Task: estimate the r²SCAN result for HfGeO4 [#141].
Answer: shear modulus 95 GPa and Young's modulus 250 GPa

Q: What does r²SCAN give for Pd2MgSc [#225]?
A: The shear modulus is 33 GPa and the Young's modulus is 90 GPa.

Task: estimate the GGA-PBEsol result for Ru2CoSc2Si [#63].
Answer: shear modulus 60 GPa and Young's modulus 163 GPa

Q: What does r²SCAN give for Co3Mn5B32 [#10]?
A: The shear modulus is 221 GPa and the Young's modulus is 522 GPa.

Task: estimate the r2SCAN+U result for W2Ti9O24 [#21].
Answer: shear modulus 52 GPa and Young's modulus 141 GPa

Q: What does r²SCAN give for L12 Pt3Sc?
A: The shear modulus is 97 GPa and the Young's modulus is 254 GPa.

Q: What does r2SCAN+rVV10 give for IrLa2Si3 [#20]?
A: The shear modulus is 59 GPa and the Young's modulus is 149 GPa.

Task: estimate the r2SCAN+U result for MnNiY2O6 [#14].
Answer: shear modulus 93 GPa and Young's modulus 240 GPa

Task: estimate the r2SCAN+rVV10 result for Ta3LaSe6 [#193].
Answer: shear modulus 40 GPa and Young's modulus 102 GPa

Q: What does r²SCAN give for SrGe2 [P-3m1]?
A: The shear modulus is 33 GPa and the Young's modulus is 81 GPa.

Q: What does r²SCAN give for Pb2GaCu [#140]?
A: The shear modulus is 15 GPa and the Young's modulus is 41 GPa.

Q: What does r²SCAN give for ZrBaNaSbO6 [#148]?
A: The shear modulus is 94 GPa and the Young's modulus is 229 GPa.

Task: estimate the r²SCAN result for Eu3ClF6 [#176].
Answer: shear modulus 32 GPa and Young's modulus 83 GPa

Q: What does r2SCAN+rVV10 give for CuScCs2P2 [#115]?
A: The shear modulus is 20 GPa and the Young's modulus is 48 GPa.

Q: What does r2SCAN+rVV10 give for SnMg2Te3 [#194]?
A: The shear modulus is 25 GPa and the Young's modulus is 64 GPa.

Task: estimate the r²SCAN result for Ba3SrZr2Nb2O12 [P-3].
Answer: shear modulus 43 GPa and Young's modulus 115 GPa